Within r²SCAN, ω-titanium (+2.4% strain along [1-100], no Poisson relaxation) (remark: doubtful: the average over energy may be far from the value at the Fermi level itself, and can even change the other way) is found to have a mean density of states in a window of roughly ±0.2 eV centred on E$_{F}$ of 0.845 states/eV per atom. Ta3Ru (Fm-3m) was studied in rev-vdW-DF2, where its mean density of states in a window of roughly ±0.2 eV centred on E$_{F}$ equals 0.609 states/eV per atom and its ⟨v$_{F}$⟩ equals 5.067 10⁵ m/s. the scandium tantalum titanium phosphide ScTaTi$_{2}$P$_{2}$ (I4mm) was studied in GGA-PBEsol, where its mean density of states in a window of roughly ±0.2 eV centred on E$_{F}$ equals 0.500 states/eV per atom, its G$_{H}$ equals 92.96 GPa, its VRH-averaged elastic modulus E equals 234.9 GPa, its elastic stiffness c11 equals 246.2 GPa, its elastic stiffness c12 equals 137.4 GPa and its elastic stiffness c13 equals 95.82 GPa. the Mo-Ni compound MoNi$_{2}$ (Fd-3m) was studied in r²SCAN, where its mean density of states in a window of roughly ±0.2 eV centred on E$_{F}$ equals 1.142 states/eV per atom. Within GGA-PBEsol, the La-Rh-Zn compound La$_{2}$Rh$_{3}$Zn (R-3m) is found to have a mean density of states in a window of roughly ±0.2 eV centred on E$_{F}$ of 0.507 states/eV per atom, a G$_{H}$ of 38.97 GPa, a VRH-averaged elastic modulus E of 106.1 GPa, an elastic stiffness c11 of 189.2 GPa, an elastic stiffness c12 of 74.00 GPa and an elastic stiffness c13 of 102.0 GPa. Within HSE, Mg3Rh2Ni (Cmmm) is found to have a mean density of states in a window of roughly ±0.2 eV centred on E$_{F}$ of 0.337 states/eV per atom. MgNbPt2 (P4/mmm) was studied in GGA-PBEsol, where its mean density of states in a window of roughly ±0.2 eV centred on E$_{F}$ equals 0.378 states/eV per atom. Within rMS-RPBEl, the Rh-Cu-Al compound Rh$_{2}$CuAl (Fm-3m) is found to have a mean density of states in a window of roughly ±0.2 eV centred on E$_{F}$ of 0.928 states/eV per atom and a ⟨v$_{F}$⟩ of 3.727 10⁵ m/s.